Simulation summary

According to rVV10, Bi_Mo in rhombohedral molybdenum disulfide (substitution level 1/12) has an energy of substitution of 5.35 eV.
According to DFT (PBEsol), Hf6Sb2As (10-10) [P-62m] (19.4 Å thick film) has a γ_surf of 1.47 J/m^2.
At the DFT (r2SCAN) level, SrAgTeF (100) [P4/nmm] (10.7 Å thick film) shows a γ_surf of 0.59 J/m^2.
According to PET-OMat-S (machine-learned potential), LiTiFePt [F-43m] (remark: without LO-TO splitting) has a highest optical phonon frequency at Γ of 453 cm⁻¹.
According to DFT (PBEsol), Sc5As4Se [I4/m] (remark: without LO-TO splitting) has a highest optical phonon frequency at Γ of 258 cm⁻¹.
According to DFT (r2SCAN), Ta substituting for Mn (next to 7 Al and 5 Mn) in γ2-Mn5Al8 [R3m] (1 in 10) has an energy of substitution of 0.19 eV.
At the B3LYP level, I_Cl (site 1 of 2) in Bi2STeCl2 [P3m1] (substitution level 1/8) shows a calculated widest DOS gap near the Fermi level EF of 1.774 eV and a calculated highest occupied to lowest unoccupied eigenvalue gap of 1.774 eV.
According to SevenNet-0 (machine-learned potential), C_O (next to 2 Sn) in Ba3ScSn2O9 [P-3m1] (substitution level 1/18) has an energy of substitution of 6.49 eV.
According to MACE-MPA-0 (machine-learned potential), Cd_Au in Au2Sn3 [R-3c] (substitution level 1/12) has an energy of substitution of 0.33 eV.
At the optPBE-vdW level, Sc3CP [Cmcm] (remark: doubtful: it includes the strain energy of another functional's geometry) shows a formation enthalpy of -0.99 eV atom⁻¹.
According to hybrid DFT (HSE06), Sc4GeS3 (100) [I4/mmm] (7.8 Å thick film) has a calculated band gap of 0.00 eV.
At the DFT (PBEsol) level, Na3LiH12Si8O24 [P1] (remark: doubtful: the cell isn't fully relaxed) shows a reciprocal of the direction-averaged inverse hole effective mass of 7.330 mₑ, an arithmetic mean of the Voigt and Reuss shear moduli of 27.84 GPa, a Hill Young's modulus EH of 68.83 GPa, a maximum phonon frequency at Γ (simulation cell) of 3485 cm⁻¹, a mixing energy relative to NaH3Si2O6 and LiH3Si2O6 in the Fdd2 structure of 0.261 meV per atom and a νH of 0.236.
According to vdW-DF2, a (010)-oriented film of Ag3MnF7 (~11 Å thick, indexed on the ordered crystal's axes, outermost Ag replaced by Na) has an electron affinity (EA) of 4.79 eV.
At the r2SCAN+D3(BJ) level, a neutral Au-on-S antisite (site 3 of 4) in AuAsS4 [P-1] (36-atom cell, from the pure elements) shows an E_f of 1.32 eV.
At the DFT (PBEsol) level, Ga3Al2Sb5 (100) [C2] (14.5 Å thick film) shows a γ_surf of 0.73 J/m^2.
At the EV93 level, AgAl [P-3] shows a density of electronic states g(E) within roughly 0.4 eV on either side of the Fermi level of 0.210 states/eV per atom.